At the r²SCAN + transition-state theory with a kT/h prefactor level, a regular O atom near the interface of amorphous Al2O3 on bixbyite In2O3(001) (0.1 Å into the amorphous Al2O3 from interface 1, total charge +1, reaction: O-H → H on another O, sought towards the channel's middle) (remark: one path at one site in one model; not checked against measurements) shows a log10(k_reverse [s⁻¹]) at 125 °C, incl. ZPE of 5.1 and a log10(k_reverse [s⁻¹]) at 400 °C, incl. ZPE of 8.5.